Simulation summary

Formula, Space group, Case, Method, Remark, Result
Nb₄Sn₃ intermetallic, "I4/mmm, #139", "(1 0 1) slab, 7.0-Å-thick slab", HSE06 hybrid DFT, doubtful: it includes the strain energy of another functional's geometry, specific surface energy 1.82 J/m^2
titanium vanadium nitride Ti₄VN₄, "I4/m, #87", -, r2SCAN meta-GGA, -, DOS near EF (about ±0.2 eV) 0.433 states/eV per atom
yttrium aluminum nitride YAl₃N₄, "Pm3̄m, #221", -, HSE06 hybrid DFT, doubtful: the cell and its end members may not have kept one structure, excess enthalpy over a mechanical mixture of Fm3̄m YN and Fm3̄m AlN 489.8 meV per atom
TiW₂ intermetallic, "I4/mmm, #139", "(1 0 1) slab, 11.9-Å-thick slab", HSE06 hybrid DFT, -, E_vac − EF 3.99 eV
La₄Zn₄Al₃In intermetallic, "Pm, #6", -, MACE-MPA-0 (machine-learned potential), -, bulk elastic modulus 55 GPa
cesium vanadium oxide Cs₂V₅O₁₃, "I4mm, #107", "neutral oxygen-site vacancy (v_O) (site 4 of 4), 40 atoms per supercell", r2SCAN meta-GGA, -, calculated maximum bandgap in the neighbourhood of the Fermi energy 1.509 eV; calculated highest occupied to lowest unoccupied eigenvalue gap 0.656 eV
Y2C3N6, C2/m, "Ru substituting for Y, 1 in 6", r2SCAN meta-GGA, -, net spin magnetization integrated over the cell 1 μB; maximum local spin moment 0.703 μB
platinum vanadium selenide PtV₂Se₆, "C2/m, #12", "neutral vanadium self-interstitial, 27 atoms per supercell", PBEsol+DMFT, -, maximum long-time d-shell magnetic moment in the paramagnetic phase 2.203 μB; largest unscreened (instantaneous) d-shell local moment 2.589 μB
zirconium iridium nickel silicide Zr₂IrNi₃Si₄, "P4̄m2, #115", "neutral interstitial hydrogen (Hᵢ), 40-atom cell, μi = μi(pure element)", HSE06 hybrid DFT, doubtful: it includes the strain energy of another functional's geometry, E_f 0.77 eV
Zn4Se3Te, Amm2, "Bi substituting for Te, 1 in 4", PET-OMAD-S (machine-learned potential), -, substitutional energy 1.98 eV
InGa₇Te₂Se₆, "P3m1, #156", "neutral indium self-interstitial (Inᵢ), 48 atoms per supercell", HSE06+D3(BJ), -, calculated maximum bandgap in the neighbourhood of the Fermi energy 0.532 eV; calculated highest occupied to lowest unoccupied eigenvalue gap 0.000 eV
ZrCu6Ga6, Immm, -, DFT-LDA, -, DOS near EF (about ±0.4 eV) 0.257 states/eV per atom
titanium tin oxide Ti₆Sn₂O, "P3̄m1, #164", "neutral titanium-site vacancy (V_Ti), 27 atoms per supercell", r2SCAN meta-GGA, -, DOS near EF (about ±0.4 eV) 0.925 states/eV per atom
NaTiIrSn, F-43m, -, r2SCANh, -, photon energy at which the absorption coefficient reaches 10 μm⁻¹ 2.267 eV; reflectivity at 589 nm 46.79 %; n at 589 nm 5.330; Im(ñ) at 589 nm 0.022; n at 193 nm 1.526; Im(ñ) at 193 nm 2.099
MnFeAl intermetallic, "P4/nmm, #129", "(1 0 0) slab, 5.6-Å-thick slab", r2SCAN meta-GGA, -, E_vac − EF 3.67 eV
nickel chloride NiCl₂, "P6₃mc, #186", "two-dimensional structure, 2-layer slab", MS2, -, directionally averaged hole effective mass (harmonic mean) 0.834 m_0; maximum local spin moment 1.597 μB